Computed values

With r2SCAN+rVV10//rev-vdW-DF2, we obtain for NH$_{3}$ on Rh(211) with 1.7 preadsorbed MeCp ligands per nm² (slab area 1.78 × 10⁻¹⁴ cm² per cell) (remark: the same calculation in rev-vdW-DF2 missed its lab check on clean surfaces; the layer has a lower arrangement that the search missed; the slab's lower magnetic state isn't used; the clean surface's cell may differ in width) a shift in adsorption energy vs. the clean surface (positive if weaker) of 0.24 eV.
Calculations on the reaction ZrCl3* + F* → Zr vacancy + ZrFCl3(g) at a top Zr atom (originally bonded to 6 F; already out on the surface, 6.4 Å from its lattice site) on fluorinated monoclinic ZrO2(-111), with 18.0 F per nm² (in a rebuilt form of the surface, 1.33 nm² cell) with rev-vdW-DF2//r2SCAN+rVV10 (remark: not checked against measurements; the surface has many rebuilt forms, and lower ones may exist; the surface is metastable, as it has a lower form) yield a desorption energy of the etching product of 1.90 eV.